DFT results

amorphous ternary oxide containing indium and gallium in a mole ratio of 2 to 1, O atom (of a hydroxyl; neighbours In at 2.08 Å (which has 6 O), In at 2.18 Å (5 O); H at 0.995 Å; 1.0 Å from the defect) at interstitial H (charge -1; as a hydroxyl; nearest metals In at 2.5 Å, Ga at 2.5 Å, In at 2.6 Å, In at 2.6 Å and In at 2.9 Å); LAK ΔSCF on r2SCAN geometries (remark: a learned potential made the glass; it may ionize in a larger cell; metals trap two of the electrons, and in HSE06 such forms are almost never as stable as charge +1; includes a lasting rearrangement of the glass; without the cell's charged background, about 0.2 eV higher per unit of positive charge); core-level O 1s binding-energy shift (relative to its element's mean in the defect-free film): 0.50 eV
the aqueous oxidation of the Si-Si bond of Si(OH)-Si under the dimer of a nine-atom cage cut from Si(100) and capped with H (a cluster model of silicon) by peracetic acid, 3 further explicit waters, etchant at 1 mol/L, multistep oxidation; PBE0-D3(BJ)/SMD//B3LYP-D4 (remark: this method missed its lab check); Gibbs energy of the reactant complex relative to the separated reactants (25 °C): 10.6 kJ/mol; Gibbs energy of the first transition state relative to the separated reactants (Si-O forms and 2 H transfers, 25 °C): 72.5 kJ/mol; Gibbs energy of the intermediate relative to the separated reactants (adduct, 25 °C): 69.3 kJ/mol; Gibbs energy of the second transition state relative to the separated reactants (Si-O forms, Si-Si breaks and O-O breaks, 25 °C): 71.5 kJ/mol; Gibbs energy of the product complex relative to the separated reactants (25 °C): -476.4 kJ/mol
polar orthorhombic (Pca21) ZrO2 with Ba on 3.12% of the cation sites and compensating vacancies on 1.56% of the O sites, (001) film at -1% biaxial strain, one quasi-random Zr31BaO63 cell, lowest unconstrained path found for polarization reversal in 32 formula units; r2SCAN meta-GGA (remark: not checked against measurements); switching barrier: 29.8 meV per formula unit
surface dissociation step HCHO* + * → CH2* + O* on Al/Co-terminated CoAl(110); r2SCAN+rVV10//rev-vdW-DF2 (remark: the same calculation in rev-vdW-DF2 missed its lab check; the slab's lower magnetic state isn't used); activation barrier from the adsorbed reactant: 0.64 eV; energy of the transition state relative to the gas-phase reactant: -1.46 eV